According to r2SCAN+rVV10, MoCl5 adsorbed on a full inhibitor layer of (tert-butyl)(dimethylamino)dimethylsilane (bound by SiMe2(tBu)(NMe2) + H* → SiC6H15* + C2H7N; 2.1 per nm²), less one molecule per cell, on a-SiO2 with an OH site density of 4.1 sites/nm² (1.45 nm² periodic slab model) (remark: one patch of a glass that a learned potential made; the slab has a lower form) has a shortest distance from the molecule's Cl to the surface's H of 2.56 Å, a shortest distance from the molecule's Mo to the surface's O of 2.24 Å, a height of the precursor's Mo above the undisturbed layer's top heavy atom of -1.8 Å and a net Bader charge of the adsorbed molecule of -0.08 e.